Computed values

HSE06 ΔSCF on r2SCAN+rVV10 geometries predicts that a surface Hf atom (bonded to 4 O, and to 5 C of the adsorbate; 0.7 Å below the adsorbate-free surface's top heavy atom) beside intact adsorbed Ru(EtCp)2 on bare monoclinic HfO2(001) (coverage 0.95 per nm²) (remark: its lab check passed, but had no case like this; the surface is metastable, as it has a lower form; partly dissociated, with a bond stretched by over 18%; its calibration, in a metal, may not carry over; a bond of the surface opens; less sure for a transition metal in a compound) has a Hf 4f7/2 binding energy (referenced to the vacuum level of the adsorbate-free surface, calibrated to one measured line) of 21.82 eV.